Calculated properties

We ran RPBE//rev-vdW-DF2 on C2H2(ads) on TiSi2(021) (C49 structure, Si termination, a < c < b) (remark: the same calculation in rev-vdW-DF2 missed its lab check on binding energies) and found that its Gibbs free energy change on adsorption (harmonic) at 200 °C and 10 Pa is -0.47 eV, its Gibbs free energy change on adsorption (harmonic) at 300 °C and 10 Pa is -0.20 eV and its Gibbs free energy change on adsorption (harmonic) at 400 °C and 10 Pa is 0.06 eV.
We ran rev-vdW-DF2 on vanadium on Hf's site beside a vacancy of S in free-standing monolayer 1T-HfS2 (remark: not checked against measurements) and found that its formation energy when neutral (from bcc V, hcp Hf and α-S) is 4.87 eV.
When the reaction O-H* + Hf(MeCp)2Me(OMe) → O-Hf(MeCp)2(OMe)* + CH4 (Hf(MeCp)2Me(OMe) = methoxo(methyl)bis(methylcyclopentadienyl)hafnium) at a full inhibitor layer of aniline (bound by aniline + OH* → C6H6N* + H2O; 4.2 per nm²), less one molecule per cell, on amorphous HfO2 with 6.7 OH/nm² (1.19 nm² surface unit cell) is calculated with optB88-vdW//r2SCAN+rVV10 (remark: not checked against measurements; a surface atom is drawn up, over an unknown barrier; one patch of a glass that a learned potential made), the reaction energy from the separated reactants to the adsorbed products is -1.00 eV and the energy of the separated products relative to the separated reactants is -1.04 eV.
We ran r2SCAN+rVV10 on the tetragonal polymorph of Hf0.5Zr0.5O2 (P42/nmc) with titanium replacing 6.25% of the host cations (Hf15Zr15Ti2O64 SQS supercell, one configuration, matched to the polar phase's (111) plane at 0% biaxial strain, own lowest-energy orientation) (remark: not checked against measurements; the tetragonal cell is distorted, and is tetragonal only on average) and found that its mean high-frequency relative permittivity is 4.97.
When Rh vacancy in RhSi in P213 is calculated with PBEsol + defect scattering theory (remark: not checked against measurements; only the initial slope, as a whole at.% may add far less), the dilute-limit defect resistivity per at.% is 95.2 μΩ cm per at.%.
When the gas-phase reaction MoO2Br2 + Si(OH)2(OSiH3)2 → MoO2(OSi(OH)(OSiH3)2)Br + HBr (second reactant: a molecular model of a geminal silanol; surface modeled: silica) is calculated with r2SCAN-D4//ωB97X-D3(BJ) (remark: not checked against measurements; another of the model's groups binds in the highest saddle, which may lie too low), the ΔH‡(298 K) relative to separated reactants on the singlet surface is 23.6 kJ mol⁻¹.
We ran PBEsol ΔSCF on r2SCAN+rVV10 geometries on a surface P atom (bonded to P and 2 In; level with the surface's top heavy atom; one of 4 alike) of InP(100)-(2×2), ending in P dimers with one H each (remark: its lab check passed, but had no case like this) and found that its P 2p3/2 binding energy (referenced to the vacuum level, calibrated to one measured line) is 133.55 eV and its binding energy offset of the phosphorus 2p3/2 photoemission peak from the substrate's own peak is 0.20 eV.
We ran r2SCAN meta-GGA on Sr-substituted polar orthorhombic Hf0.5Zr0.5O2 with Sr on 6.25% of cation sites and 3.12% of the O sites vacant to compensate it ((001) film, -2% biaxial strain, Hf15Zr15Sr2O62 SQS cell, single domain, axis 1 = long axis, axis 3 ∥ P (fluorite reference)) (remark: not checked against measurements) and found that its elastic constant C11 is 397 GPa, its elastic constant C22 is 345 GPa, its elastic constant C33 is 381 GPa, its elastic constant C23 is 132 GPa, its elastic constant C13 is 131 GPa and its elastic constant C12 is 172 GPa.
We ran ωB97M-V//ωB97X-D3(BJ) on the gas-phase dissociative ionization e⁻ + SnMe2(OMe) → SnMe(OMe)⁺ + CH3 + 2 e⁻ (remark: not checked against measurements) and found that its minimum energy thermochemically required for the reaction at 0 K is 9.34 eV.
When one H2O molecule in compacted SiO2 glass (guest stationary in the most stable position of one cell, its centre 2.74 Å from the nearest atom of the empty glass, nearest guest–host pair H–O at 2.10 Å) is calculated with r2SCAN+rVV10 (remark: the glass is a bond-switching model), the harmonic wavenumber ν̃ of the 7th highest guest mode in a rigid glass matrix is 170 cm⁻¹, the harmonic wavenumber ν̃ of the 8th highest guest mode in a rigid glass matrix is 130 cm⁻¹ and the harmonic wavenumber ν̃ of the 9th highest guest mode in a rigid glass matrix is 100 cm⁻¹.
When a free-standing (001) film of 6 cation layers cut from polar orthorhombic (Pca21) Hf0.5Zr0.5O2 (polar axis c, Hf and Zr in alternate planes, 1×2 cell, with 2 × (OH⁻ added on the positive face and H⁺ added on the negative face), doped with 1 Ti for Hf per 53 Å² cell, dopants in the outermost cation layer at the polarization's negative face) is calculated with PBEsol on r2SCAN+rVV10 geometries (remark: the same calculation in r2SCAN+rVV10 missed its lab check), the titanium segregation energy E_seg (zero at mid-film, negative = more stable) is -0.625 eV per Ti.
We ran GGA-PBEsol on diffusion of the Al self-interstitial in bulk CsCl-type IrAl (remark: not checked against measurements) and found that its energy barrier for migration is 0.51 eV.
When the surface reaction H2O* + F* ⟶ HF* + OH* on the Ir(211) slab is calculated with optB88-vdW//rev-vdW-DF2 (remark: the same calculation in rev-vdW-DF2 missed its lab check; the saddle is mainly another motion than the bond's breaking), the activation energy relative to the separately adsorbed reactants is 0.28 eV.
When a Ga atom (bonded to 4 O; 2.84 Å from the defect) at interstitial H (charge -1; as a hydroxyl; nearest metals Ga at 2.4 Å, Zn at 2.5 Å, Zn at 2.6 Å, Ga at 2.8 Å and Ga at 3.0 Å) in amorphous In-Ga-Zn oxide (In:Ga:Zn = 1:1:4) is calculated with LAK on r2SCAN geometries (remark: such values missed their lab check; a learned potential made the glass; it may ionize in a larger cell; metals trap two of the electrons, and in HSE06 such forms are almost never as stable as charge +1), the NQCC C_Q for Ga-71 is -11.5 MHz.
We ran RPBE//rev-vdW-DF2 on WOF2 on W(110) (remark: the same calculation in rev-vdW-DF2 missed its lab check) and found that its surface binding energy of the adsorbate, Eb (negative if bound) is -3.61 eV and its ΔEf [W(s), HF(g), H2O(g), H2(g) reference] is -2.47 eV.
We ran r2SCAN-D4//ωB97X-D3(BJ) on the gas-phase dissociative ionization e⁻ + Mo(PhEt)(CO)2 → Mo(PhEt)(CO)⁺ + CO + 2 e⁻ (PhEt: ethylbenzene) (remark: not checked against measurements) and found that its minimum energy thermochemically required for the reaction at 0 K is 8.64 eV.
We ran PBE0-D3(BJ)//ωB97X-D3(BJ) on the reaction SiF2(OH)2(g) + e⁻ → SiF(OH)2⁻(g) + F(g) (remark: not checked against measurements) and found that its minimum energy thermochemically required for the reaction at 0 K is 5.25 eV.
When an isolated system of one neutral hydrogen atom and one neutral nickel atom (ΔE = E_pair − ΣE_atom, lowest electronic state identified) is calculated with scalar-relativistic PBE0 (remark: not checked against measurements), the E_int at R = 1.2 Å is -2.101 eV.
We ran r2SCAN-D4/SMD//B3LYP-D4 on the B-O bond-breaking reaction in wet etching of borosilicate glass (modeled as a B(OH)F-OSi(OH)3 cluster) by aqueous HF2⁻ (3 additional explicit water molecules, 1 M etchant, associative mechanism) (remark: this method missed its lab check; the change with temperature is unreliable) and found that its common logarithm of the transition-state theory (TST) rate per bond per second in 1 molar etchant at 80 °C is 5.0.
We ran DFT-LDA on antipolar o-HfO2 (Pbca) with Sn substituted at 18.8% of the cation sites (zero stress, one Hf26Sn6O64 special quasirandom structure (SQS)) (remark: not checked against measurements) and found that its computed bandgap (counting any defect levels) is 3.47 eV.
When Ta on Ga's site in zinc-blende GaAs in F-43m is calculated with DD-RSH-CAM, the luminescence band width at 300 K for capture of an electron by the defect with charge +1 is 0.19 eV.
We ran PBE0-D3(BJ)//ωB97X-D3(BJ) on the gas-phase ion-pair formation e⁻ + Me2NNH2 → CH3NNH2⁺ + CH3⁻ + e⁻ (parent molecule: 1,1-dimethylhydrazine) (remark: not checked against measurements) and found that its minimum energy thermochemically required for the reaction at 0 K is 9.71 eV.
When RhH(CO)3 + H2O → RhH2(OH)(CO)3 (gas phase, oxidative addition) is calculated with ωB97M-V//ωB97X-D3(BJ) (remark: this method missed its lab check on activation energies), the ΔH‡(298 K) relative to separated reactants on the singlet surface is 156.6 kJ mol⁻¹.
When wurtzite-type GaN with lanthanum substituted on 8.33% of the cation sites ((0001) film, equibiaxial strain -3%, one SQS realization, cell contents Ga44La4N48) is calculated with r2SCAN+rVV10 (remark: the same calculation in HSE06 missed its lab check), the computed bandgap (counting any defect levels) is 1.97 eV.